DFT results

Calculations on HgZnSi₂As₄ (I-4, no. 82) (gap: own, wavelength: 1064, thickness: 500) with r²SCAN with independent particles and HSEsol's gap, at 1064 nm yield a refractive index at 1064 nm (for photon energies below the direct gap) of 3.61 and a double refraction at 1064 nm (if that is longer than the direct-gap wavelength) of 0.012. With r²SCAN, of the electrons alone, at long wavelengths, we obtain for LiWSbO₆ (R3, no. 146) a birefringence of 0.037 and an index of refraction of 2.194. Calculations on CsBa₂GeO₄F (101) (I4/mcm, no. 140) with r²SCAN yield a γ_surf of 0.61 J m-2. With r²SCAN, we obtain for Mg₂Hf₂PdCdB₆ (P3m1, no. 156) a formation energy of -0.63 eV per atom. Calculations on FeV₂O₆ (C2/c, no. 15) with r²SCANh yield a volume per atom of 13.7 Å³ per atom. Calculations on CdAlSbTe (R3m, no. 160) (temperature: 600, bands: hse06, doping: 19) with r²SCAN's bands fitted to HSE06's (with spin-orbit coupling) yield a bandgap of the input band structure (HSE06 with spin-orbit coupling, negative if the bands overlap) of 1.52 eV. Calculations on LaRhSn (P-62m, no. 189) with r²SCAN yield a Fermi velocity of 2.66 10⁵ m/s. Calculations on MgBe2B2 (P-3m1) with r²SCAN+rVV10 yield a net spin moment of 0.00 μ_B/atom.